First-principles data

1. trigonal PtTe₂ [P3̄m1]: r2SCAN+rVV10 D_calc 9.97 g/cm3, cohesive energy (E_coh) 4.14 eV per atom, total DOS at the Fermi energy 0.403 per eV per atom [observed: density 10.16 g/cm³ (moncheite)]
2. Ba3ScPt2Zn2O3 [P4/mmm]: r²SCAN D_calc 7.72 g/cm3, cohesive energy (E_coh) 4.96 eV per atom, total DOS at the Fermi energy 0.13 per eV per atom
3. trigonal Th₂ZrO₆ [P3̄m1]: HSE computed minimum vertical gap between the valence and conduction bands 5.51 eV
4. Cu3Au-type Ni₃Pt(111) surface: RPA, on RPBE's structures RPA adsorption energy of H -0.45 eV